DFT results

r2SCAN+rVV10 run on SrLiN (P4/nmm), gap: HSE06, wavelength: 589, thickness: 500 finished: calculated Kane energy of the transition across the least direct gap = 1.81 eV
r2SCAN+rVV10 run on K3InP2 (Ibam) finished: calculated Kane energy of the transition across the least direct gap = 0.00 eV
r2SCAN+rVV10 run on KCsAsP₂ (Fmmm) finished: calculated Kane energy of the transition across the least direct gap = 0.02 eV
r2SCAN+rVV10 run on Sn₂Cs₂S₅ (P-43m) finished: calculated Kane energy of the transition across the least direct gap = 0.00 eV